DFT results

ZnCaSi2 (Cmcm, no. 63) was studied in r²SCAN, where its ε′(633 nm) equals 1.9 and its ε″(633 nm) equals 18.

Rh6HfSb (P4/mmm, no. 123) was studied in r²SCAN, where its ε′(633 nm) equals -3.8 and its ε″(633 nm) equals 36.

Within r2SCAN+rVV10, Ca5Ag2N2 (C2/m) is found to have an ε′(633 nm) of 1.4 and an ε″(633 nm) of 13.

Within r²SCAN, MoHf (Imma, no. 74) is found to have an ε′(633 nm) of 6.7 and an ε″(633 nm) of 17.

Within r²SCAN, AgRu3Y4 (P4/mmm, no. 123) is found to have an ε′(633 nm) of -5.1 and an ε″(633 nm) of 15.

Sc6Ru2Al (Immm) was studied in r²SCAN, where its ε′(633 nm) equals -2.6 and its ε″(633 nm) equals 23.

Within r²SCAN, Cu5NiMg2 (P4/mmm, no. 123) is found to have an ε′(633 nm) of -15 and an ε″(633 nm) of 12.

dititanium carbide (Pbcn, no. 60) was studied in r²SCAN, where its ε′(633 nm) equals 1.6 and its ε″(633 nm) equals 13.

Within r²SCAN, Sr2CuGa3Al4 (P-4m2) is found to have an ε′(633 nm) of 8.6 and an ε″(633 nm) of 27.

Within r²SCAN, Ni8LaCaC2 (P6/mmm, no. 191) is found to have an ε′(633 nm) of 0.87 and an ε″(633 nm) of 23.

Within r²SCAN, InNb4Hf (Cmmm, no. 65) is found to have an ε′(633 nm) of -4.3 and an ε″(633 nm) of 24.

BaSr3Mg8 (P3m1) was studied in r²SCAN, where its ε′(633 nm) equals -12 and its ε″(633 nm) equals 6.9.

Within r²SCAN, Ga2AuRh4Mn (P4/mmm, no. 123) is found to have an ε′(633 nm) of 3.1 and an ε″(633 nm) of 21.

Within r²SCAN, GaRu3Ti2 (P-3m1, no. 164) is found to have an ε′(633 nm) of 26 and an ε″(633 nm) of 29.

Cu5Pd6Nb (Cmmm, no. 65) was studied in r²SCAN, where its ε′(633 nm) equals -4.2 and its ε″(633 nm) equals 35.

Within r²SCAN, AlNbMn2 (P4/mmm, no. 123) is found to have an ε′(633 nm) of 4.4 and an ε″(633 nm) of 19.

Zr4IrGa (I422) was studied in r²SCAN, where its ε′(633 nm) equals -5.8 and its ε″(633 nm) equals 19.

Y6MgAl5 (Cmmm) was studied in r²SCAN, where its ε′(633 nm) equals -2.3 and its ε″(633 nm) equals 30.

ZnF3 (R-3c, no. 167) was studied in r²SCAN, where its ε′(633 nm) equals -2.5 and its ε″(633 nm) equals 4.2.

Within r²SCAN, PtCo4 (I4/m, no. 87) is found to have an ε′(633 nm) of -10 and an ε″(633 nm) of 22.

Within r²SCAN, CoTa4Si (P4/mcc, no. 124) is found to have an ε′(633 nm) of 8.0 and an ε″(633 nm) of 25.

Cu2NdSi2 (I4/mmm, no. 139) was studied in r²SCAN, where its ε′(633 nm) equals 0.46 and its ε″(633 nm) equals 20.

Within r²SCAN, Ru6HfSc5 (Immm, no. 71) is found to have an ε′(633 nm) of 6.9 and an ε″(633 nm) of 9.1.

Pd2ScLa (P4/mmm, no. 123) was studied in r²SCAN, where its ε′(633 nm) equals -4.1 and its ε″(633 nm) equals 15.

Within r²SCAN, AgYSi2 (Cmcm, no. 63) is found to have an ε′(633 nm) of 1.4 and an ε″(633 nm) of 19.

Ag3CaSb2 (Immm, no. 71) was studied in r²SCAN, where its ε′(633 nm) equals 16 and its ε″(633 nm) equals 25.

MgAg6Zn12 (R-3m) was studied in r²SCAN, where its ε′(633 nm) equals -14 and its ε″(633 nm) equals 34.

Within r²SCAN, SnAg2Sr2 (P4/mbm, no. 127) is found to have an ε′(633 nm) of -6.8 and an ε″(633 nm) of 13.

AuSb2Te (R-3m, no. 166) was studied in r2SCAN+rVV10, where its ε′(633 nm) equals -31 and its ε″(633 nm) equals 12.

PdRhLaGe2 (P4/nmm, no. 129) was studied in r²SCAN, where its ε′(633 nm) equals -1.8 and its ε″(633 nm) equals 16.

Within r²SCAN, Ag4BaF12 (Im-3m, no. 229) is found to have an ε′(633 nm) of -4.8 and an ε″(633 nm) of 1.4.

Within r²SCAN, CaYCu (I4mm) is found to have an ε′(633 nm) of -7.3 and an ε″(633 nm) of 12.